We ran DFT-LDA on rhombohedral BaRhAg2 (space group No. 160) and found that its DOS near E_F (about ±0.2 eV) is 0.495 states/eV per atom and its average Fermi velocity is 5.447 10⁵ m/s.

We ran HSE on orthorhombic Cs2AsNO6 (space group No. 25) (remark: doubtful: it includes the strain energy of another functional's geometry) and found that its mixing energy relative to CsNO3 and CsAsO3 in the Pmmn structure is 22.66 meV per atom.